Computed values

Formula, Case, Functional, Remark, "Core-level Cl 2p3/2 binding-energy shift (relative to Cl bonded to Ti in gaseous TiCl4, after adding the adsorbate-free surface's work function) [eV]"
"(2×2)-O/Ru(0001) (0.25 ML, hcp hollow)", "Cl atom (in Cl3Ti; bonded to Ti, and to Ru of the surface; one of 2 alike) of reacted TiCl4 (split into Cl3Ti (on O and Ru) and Cl (on Ru)), coverage 0.99 per nm²", RPBE ΔSCF on r2SCAN+rVV10 geometries, not checked against measurements; other products may be lower, -2.63